Calculated properties

## trimolybdenum silicide (Pm-3n, No. 223), gold diffusion via vacancies, occupying the Mo lattice site, associated with a missing Mo atom
r2SCAN results
remark: not checked against measurements; an upper bound; activation energies built on it missed their lab check
diffusion barrier along [010]: 3.32 eV
upper bound on the 3D migration barrier: 3.67 eV
energy of the highest solute–vacancy exchange transition state above the lowest-energy solute–vacancy pair: 1.74 eV

## diffusion of the interstitial O along the (103)[010] symmetric tilt grain boundary in C11b MoSi2
PBEsol results
remark: not checked against measurements
diffusion barrier along [010]: 0.57 eV
diffusion barrier along [-301]: 1.77 eV
lowest activation energy for migration along the boundary minus that in the bulk: -0.30 eV
migration barrier in the easiest direction minus the bulk's, plus the segregation energy: -1.39 eV

## tantalum nitride (P-62m, No. 189), silver diffusion via vacancies, occupying the Ta lattice site, associated with a missing Ta atom
r2SCAN results
remark: not checked against measurements; activation energies built on it missed their lab check
diffusion barrier along [001]: 4.34 eV
upper bound on the 3D migration barrier: 5.90 eV
energy of the highest solute–vacancy exchange transition state above the lowest-energy solute–vacancy pair: 4.34 eV

## niobium nitride (P-6m2, No. 187), platinum diffusion via vacancies, occupying the N lattice site, associated with a missing N atom
r2SCAN results
remark: not checked against measurements; activation energies built on it missed their lab check
in-plane migration barrier, (001) plane: 3.77 eV
upper bound on the 3D migration barrier: 4.25 eV
energy of the highest solute–vacancy exchange transition state above the lowest-energy solute–vacancy pair: 1.11 eV